1. Y2Co2Ga (C2/c, No. 15): MS-B86bl magnetic moment 0.15 μB per atom
2. Co2PtNi3 (Amm2, No. 38): DFT-r2SCAN magnetic moment 1.08 μB per atom
3. Fe2Ir2Mn2AlGa (P-4m2): DFT-PBEsol magnetic moment 1.47 μB per atom
4. FeCo4Ni8 (1 0 0) (C2/m, No. 12), 7.8 Å thick film: DFT-r2SCAN magnetic moment 1.28 μB per atom
5. Nb3ReSe8 (Cm), sheet, 1 layer: rVV10 magnetic moment 0.00 μB per atom
6. Ga3FeN4 (P-43m, No. 215): PBEsol+SOC (remark: not the ground state) magnetic moment 0.62 μB per atom
7. KFeCl4 (0 0 1) (P21/c, No. 14), 4.9 Å thick film: DFT-PBEsol magnetic moment 0.83 μB per atom
8. Mn6CN2 (11-20) (P-31m, No. 162), 4.7 Å thick film: DFT-r2SCAN magnetic moment 2.32 μB per atom
9. ε-Fe3Ge (10-11), 6.0 Å thick film: optPBE-vdW magnetic moment 1.59 μB per atom
10. Gd2Tl (P63/mmc, No. 194): DFT-PBEsol magnetic moment 5.01 μB per atom
11. TaCoAl2 (1 1 0) (P4/mmm, No. 123), 6.0 Å thick film: DFT-HSE06 magnetic moment 0.46 μB per atom
12. Nb3Pd, (010) film, about 9 Å thick ({110} on the underlying cubic axes), with V for the outermost Nb: DFT-r2SCAN (remark: doubtful) magnetic moment 0.50 μB per atom
13. MnCo4 (1 0 1) (I4/m, No. 87), 8.7 Å thick film: DFT-PBEsol magnetic moment 1.58 μB per atom
14. CoGe (1 0 0) (Pnma, No. 62), 13.4 Å thick film: r2SCAN+rVV10 (remark: doubtful: the cells may be in different spin or electronic states, so their differences needn't come from the stated change) magnetic moment 0.50 μB per atom
15. VIr2 (1 0 1) (I41/amd, No. 141), 7.4 Å thick film: DFT (LDA) magnetic moment 0.00 μB per atom
16. NiWO4 (0 1 0) (P21/c, No. 14), 7.0 Å thick film: DFT-HSE06 magnetic moment 0.33 μB per atom
17. NiCu5 (P-3m1), (11-20) surface, 3.8 Å film: DFT-HSE06 magnetic moment 0.13 μB per atom
18. MnRhIrSi (F-43m, No. 216): DFT-HSE06 magnetic moment 1.26 μB per atom
19. CrPS3Te (C2/m, No. 12), 2D form, 2-layer: DFT-HSE06 magnetic moment 0.50 μB per atom
20. Co2Pt2Ni5 (0 0 1) (C2/m, No. 12), 10.8 Å thick film: DFT-HSE06 magnetic moment 1.07 μB per atom
21. CeTiGe (P4/nmm, No. 129): DFT (LDA) magnetic moment 0.00 μB per atom
22. Ni8N (1 1 1) (Fm-3m, No. 225), 16.4 Å thick film: r2SCAN+rVV10 magnetic moment 0.47 μB per atom
23. MnRh3Ga2 (11-20) (P-3m1, No. 164), 6.3 Å thick film: HSEsol magnetic moment 0.84 μB per atom
24. Fe6Ga (R-3m, No. 166): DFT (LDA) magnetic moment 2.04 μB per atom